crystal & symmetry & method & mixing enthalpy with respect to Fm-3m CsCl and Fm-3m AgCl [meV/atom] \\
\hline
CsAgCl₂ & P4/mmm, no. 123 & MACE-MPA-0 (machine-learned potential) & 216.5 \\